| Crystal | Symmetry | Functional | Theoretical Eg [eV] |
|---|---|---|---|
| Al3BNP3 | Cm | DFT-HSE06 | 0.91 |